PBEsol+D3(BJ) run on SrMgSn (Pnma), (001) surface, 17.5 Å film finished: IP = 1.65 eV
DFT-HSE06 run on (11-20) RbLaS2 surface (R-3m, no. 166), 8.5 Å film finished: IP = 4.95 eV